DFT results

Task: estimate the r2SCAN meta-GGA result for Ti2HfScSb2(100) surface (space group I4mm, tetragonal) (slab thickness = 5.9 Å).
Answer: surface energy γ 1.65 J/m^2